Computed values

Task: estimate the hybrid DFT (HSE06) result for the (110) surface of Sr4PbS5 [I4/m] (20.0 Å film).
Answer: electron affinity χ 1.2 eV